First-principles data

Rh2MnTi (P4/mmm)
functional: HSE06 hybrid DFT
magnetic moment: 1.28 μB per atom